According to HSE06 ΔSCF on r²SCAN+rVV10 geometries, a surface Si atom (bonded to 3 Si, and to O of the adsorbate; 0.5 Å below the adsorbate-free surface's top heavy atom) beside intact adsorbed Cr(CO)6 on clean Si(100)-p(2×2) with buckled dimers (at a coverage of 0.85/nm²) (remark: its lab check passed, but had no case like this) has a Si 2p3/2 core-electron binding energy (CEBE) from the adsorbate-free substrate's vacuum level on a scale anchored to one measured line of 105.02 eV and a binding energy offset of the silicon 2p3/2 photoemission peak from the substrate's own peak of 0.72 eV.